Calculated properties

Task: estimate the HISS+SOC result for GaInAl₂PSb₃ in Amm2 (remark: doubtful: so small a gap may close between the k-points).
Answer: computed band gap 0.06 eV

Q: What does DFT-LDA give for half-Heusler BiNiY (under an applied pressure of 8 GPa)?
A: The volume is 19.6 Å³/atom.

Task: estimate the MS0 result for HfSrF₆ in R3̄m.
Answer: computed smallest direct gap 7.508 eV

Task: estimate the r2SCAN meta-GGA result for CdPd in Pm3̄m (in the PdIn lattice) (remark: without LO-TO splitting).
Answer: highest zone-center phonon 151 cm-1